{"compound": "gaseous PdBr2", "system": "name: palladium dibromide", "method": "ωB97M-V//ωB97X-D3(BJ)", "Br(4p) character of the hole left by vertical ionisation [%]": 76, "Pd(4d) character of the hole left by vertical ionisation [%]": 24, "r.m.s. radius of the orbital that loses an electron on vertical ionisation [Å]": 1.7}
{"compound": "gaseous COBr2", "system": "name: carbonyl bromide", "method": "ωB97M-V//ωB97X-D3(BJ)", "Br(4p) character of the hole left by vertical ionisation [%]": 95, "O(2p) character of the hole left by vertical ionisation [%]": 4, "r.m.s. radius of the orbital that loses an electron on vertical ionisation [Å]": 2.0}
{"compound": "gaseous GaBr3(NCMe)", "system": "name: (acetonitrile)tribromogallium", "method": "ωB97M-V//ωB97X-D3(BJ)", "Br(4p) character of the hole left by vertical ionisation [%]": 100, "r.m.s. radius of the orbital that loses an electron on vertical ionisation [Å]": 2.6}
{"compound": "gaseous GeHBr", "system": "name: bromogermylene", "method": "ωB97M-V//ωB97X-D3(BJ)", "Br(4p) character of the hole left by vertical ionisation [%]": 35, "Ge(4p) character of the hole left by vertical ionisation [%]": 30, "H(1s) character of the hole left by vertical ionisation [%]": 17, "Ge(4s) character of the hole left by vertical ionisation [%]": 16, "r.m.s. radius of the orbital that loses an electron on vertical ionisation [Å]": 1.9}
{"compound": "gaseous SiBr4", "system": "name: silicon tetrabromide", "method": "ωB97M-V//ωB97X-D3(BJ)", "Br(4p) character of the hole left by vertical ionisation [%]": 100, "r.m.s. radius of the orbital that loses an electron on vertical ionisation [Å]": 2.4}
{"compound": "gaseous BF2Br", "system": "name: bromodifluoroborane", "method": "ωB97M-V//ωB97X-D3(BJ)", "Br(4p) character of the hole left by vertical ionisation [%]": 94, "r.m.s. radius of the orbital that loses an electron on vertical ionisation [Å]": 1.3}
{"compound": "gaseous NFBr2", "system": "name: dibromofluoroamine", "method": "ωB97M-V//ωB97X-D3(BJ)", "Br(4p) character of the hole left by vertical ionisation [%]": 53, "N(2p) character of the hole left by vertical ionisation [%]": 31, "F(2p) character of the hole left by vertical ionisation [%]": 8, "N(2s) character of the hole left by vertical ionisation [%]": 7, "r.m.s. radius of the orbital that loses an electron on vertical ionisation [Å]": 1.8}
{"compound": "gaseous AlCl2Br", "system": "name: bromodichloroaluminium", "method": "ωB97M-V//ωB97X-D3(BJ)", "Br(4p) character of the hole left by vertical ionisation [%]": 80, "Cl(3p) character of the hole left by vertical ionisation [%]": 19, "r.m.s. radius of the orbital that loses an electron on vertical ionisation [Å]": 1.9}